Calculated properties

Calculations on TaAg2NaS4 in I-42m with r²SCAN+rVV10 yield a formation energy of -0.79 eV per atom.
Calculations on Al4Ga3Ag in Imm2 with r²SCAN yield a formation energy of 0.12 eV per atom.
Calculations on Mn2Tl3RbCl9 in P-3m1 with r²SCAN+U+rVV10 yield a formation energy of -1.41 eV per atom.
Calculations on Bi2In2NaCs in P-3m1 with r²SCAN+rVV10 yield a formation energy of -0.37 eV per atom.